BEEF-vdW on rev-vdW-DF2 geometries predicts that an ordered monolayer of the phosphonic acid C8H19O3P (R-PO(OH)2 → RPO3* + H2, R = octyl) on bare RuAl(110) surface (remark: this kind of calculation missed its lab check; r2SCAN+rVV10's magnetism here may be an artefact; at one density or more, the molecules pull a cation off the surface, and may etch it) has a packing density with the lowest energy per molecule (out of 3.19 and 3.99) of 3.19 molecules/nm².
r2SCAN+rVV10 on rev-vdW-DF2 geometries predicts that an ordered monolayer of the phosphonic acid C4H11O3P (R-PO(OH)2 → RPO3H* + ½ H2, R = butyl) on bare WC(0001), ending in W (remark: this kind of calculation missed its lab check) has a packing density with the lowest energy per molecule (out of 3.42, 3.9 and 4.55) of 4.55 molecules/nm².
BEEF-vdW on rev-vdW-DF2 geometries predicts that an ordered monolayer of the phosphonic acid C11H25O4P (R-PO(OH)2 → RPO3H* + H*, R = 11-hydroxyundecyl, H* on a surface anion) on bare (-111)-oriented monoclinic ZrO2 surface (remark: this kind of calculation missed its lab check; at one density or more, a proton has passed between the heads, so the equation gives their average form; at one density or more, protons moved, so the layer isn't quite the equation's product) has a packing density with the lowest energy per molecule (out of 2.25 and 4.51) of 2.25 molecules/nm².
optB88-vdW on rev-vdW-DF2 geometries predicts that an ordered monolayer of the carboxylic acid C12H24O2 (R-COOH → RCOO* + ½ H2, R = undecyl) on unmodified nickel (111) (remark: this kind of calculation missed its lab check) has a packing density with the lowest energy per molecule (out of 3.85, 4.81 and 5.5) of 4.81 molecules/nm².
optB88-vdW on rev-vdW-DF2 geometries predicts that an ordered monolayer of the carboxylic acid C9H18O2 (R-COOH → RCOO* + ½ H2, R = octyl) on bare ZrN(100) (remark: this kind of calculation missed its lab check) has a packing density with the lowest energy per molecule (out of 3.18, 3.82 and 4.77) of 4.77 molecules/nm².
rev-vdW-DF2 predicts that an ordered monolayer of the phosphonic acid C11H23O3P (R-PO(OH)2 → RPO3H* + ½ H2, R = undec-10-enyl) on unmodified rhodium (111) (remark: this kind of calculation missed its lab check) has a packing density with the lowest energy per molecule (out of 3.22, 4.02 and 4.6) of 4.02 molecules/nm².
BEEF-vdW on rev-vdW-DF2 geometries predicts that an ordered monolayer of the phosphonic acid C18H39O3P (R-PO(OH)2 → RPO3H* + H*, R = octadecyl, H* on a surface anion) on clean α-Al2O3(1-102) surface (remark: this kind of calculation missed its lab check; at one density or more, protons moved, so the layer isn't quite the equation's product) has a packing density with the lowest energy per molecule (out of 2.74 and 4.11) of 2.74 molecules/nm².
BEEF-vdW on rev-vdW-DF2 geometries gives an ordered monolayer of the carboxylic acid C11H5F17O2 (R-COOH → RCOO* + H*, R = 1H,1H,2H,2H-perfluorodecyl, H* on a surface anion) on bare tetragonal SrTiO3(001), SrO-ended (remark: this kind of calculation missed its lab check) a packing density with the lowest energy per molecule (out of 1.65, 2.2 and 3.3) of 1.65 molecules/nm².
optB88-vdW on rev-vdW-DF2 geometries gives an ordered monolayer of the aminosilane C14H16F17NSi (O-H* + R-SiMe2(NMe2) → O-SiMe2R* + HNMe2, R = 1H,1H,2H,2H-perfluorodecyl) on Si(111), with one OH on each top Si atom (remark: this kind of calculation missed its lab check) a packing density with the lowest energy per molecule (out of 2.23, 2.61 and 3.13) of 2.23 molecules/nm².
rev-vdW-DF2 gives an ordered monolayer of the thiol C6H6S (R-SH → RS* + H*, R = phenyl, H* on a surface anion) on bare GaN(10-10) surface (remark: this kind of calculation missed its lab check) a packing density with the lowest energy per molecule (out of 2.43, 3.04 and 4.06) of 2.43 molecules/nm².
optB88-vdW on rev-vdW-DF2 geometries gives an ordered monolayer of the phosphonic acid C4H11O3P (R-PO(OH)2 → RPO3H* + H*, R = butyl, H* on a surface anion) on bare MgO(100) surface (remark: this kind of calculation missed its lab check; at one density or more, protons moved, so the layer isn't quite the equation's product; at one density or more, the molecules pull a cation off the surface, and may etch it) a packing density with the lowest energy per molecule (out of 3.25, 3.79 and 4.55) of 4.55 molecules/nm².
BEEF-vdW on rev-vdW-DF2 geometries predicts that an ordered monolayer of the carboxylic acid C19H38O2 (R-COOH → RCOO* + H*, R = octadecyl, H* on a surface anion) on clean β-Ga2O3(010) (remark: this kind of calculation missed its lab check) has a packing density with the lowest energy per molecule (out of 1.46, 2.91 and 4.37) of 1.46 molecules/nm².
rev-vdW-DF2 gives an ordered monolayer of the alcohol C18H38O (R-OH → RO* + H*, R = octadecyl, H* on a surface anion) on bare w-ZnO(10-10) (remark: this kind of calculation missed its lab check; at one density or more, protons moved, so the layer isn't quite the equation's product) a packing density with the lowest energy per molecule (out of 2.98, 3.98 and 4.47) of 4.47 molecules/nm².
r2SCAN+rVV10 on rev-vdW-DF2 geometries gives an ordered monolayer of the alcohol C4H10O (R-OH → RO* + ½ H2, R = butyl) on unmodified aluminum (111) (remark: this kind of calculation missed its lab check) a packing density with the lowest energy per molecule (out of 3.63, 4.15 and 4.84) of 3.63 molecules/nm².
optB88-vdW on rev-vdW-DF2 geometries predicts that an ordered monolayer of the carboxylic acid C8H8O2 (R-COOH → RCOO* + ½ H2, R = benzyl) on bare Pt(111) (remark: this kind of calculation missed its lab check) has a packing density with the lowest energy per molecule (out of 3.75, 4.28 and 5) of 3.75 molecules/nm².
BEEF-vdW on rev-vdW-DF2 geometries gives an ordered monolayer of the alkyne C8H6 (R-C≡CH → RCC* + ½ H2, R = phenyl) on unmodified tantalum (110) (remark: this kind of calculation missed its lab check) a packing density with the lowest energy per molecule (out of 3.72, 4.35 and 5.21) of 3.72 molecules/nm².
optB88-vdW on rev-vdW-DF2 geometries gives an ordered monolayer of the carboxylic acid C7H6O2 (R-COOH → RCOO* + ½ H2, R = phenyl) on bare CoSi2(111), ending in a Si-Co-Si trilayer (remark: this kind of calculation missed its lab check) a packing density with the lowest energy per molecule (out of 3.28 and 4.1) of 4.10 molecules/nm².
rev-vdW-DF2 gives an ordered monolayer of the carboxylic acid C5H10O2 (R-COOH → RCOO* + H*, R = butyl, H* on a surface anion) on bare hexagonal La2O3(0001) (remark: this kind of calculation missed its lab check; at one density or more, includes a rearrangement of the surface) a packing density with the lowest energy per molecule (out of 2.99, 3.74 and 4.99) of 3.74 molecules/nm².
optB88-vdW on rev-vdW-DF2 geometries gives an ordered monolayer of the carboxylic acid C8H8O2 (R-COOH → RCOO* + H*, R = benzyl, H* on a surface anion) on bare rutile SnO2(110) (remark: this kind of calculation missed its lab check; sensitive to the slab's thickness; at one density or more, not every molecule is bonded to the surface; at one density or more, protons moved, so the layer isn't quite the equation's product) a packing density with the lowest energy per molecule (out of 2.33, 3.11 and 4.66) of 2.33 molecules/nm².
optB88-vdW on rev-vdW-DF2 geometries gives an ordered monolayer of the thiol C12H26S (R-SH → RS* + ½ H2, R = dodecyl) on bare Cu(110) (remark: this kind of calculation missed its lab check; without the metal adatoms that real thiolates bind) a packing density with the lowest energy per molecule (out of 3.72, 4.46 and 5.58) of 5.58 molecules/nm².
BEEF-vdW on rev-vdW-DF2 geometries gives an ordered monolayer of the phosphonic acid C18H39O3P (R-PO(OH)2 → RPO3* + H2, R = octadecyl) on bare Ag(111) (remark: this kind of calculation missed its lab check) a packing density with the lowest energy per molecule (out of 3.47, 3.97 and 4.63) of 3.47 molecules/nm².
rev-vdW-DF2 gives an ordered monolayer of the amine C4H11N (R-NH2 → RNH2*, R = butyl) on bare Ir(111) (remark: this kind of calculation missed its lab check) a packing density with the lowest energy per molecule (out of 3.93, 4.49 and 5.24) of 3.93 molecules/nm².
rev-vdW-DF2 predicts that an ordered monolayer of the carboxylic acid C13H23F3O2 (R-COOH → RCOO* + ½ H2, R = 12,12,12-trifluorododecyl) on bare TiN(100) surface (remark: this kind of calculation missed its lab check) has a packing density with the lowest energy per molecule (out of 3.2, 3.74 and 4.48) of 4.48 molecules/nm².
BEEF-vdW on rev-vdW-DF2 geometries predicts that an ordered monolayer of the sulfonic acid C10H5F17O3S (R-SO3H → RSO3* + ½ H2, R = 1H,1H,2H,2H-perfluorodecyl) on bare Au(111) (remark: this kind of calculation missed its lab check; without the herringbone reconstruction) has a packing density with the lowest energy per molecule (out of 2.29, 2.75 and 3.43) of 3.43 molecules/nm².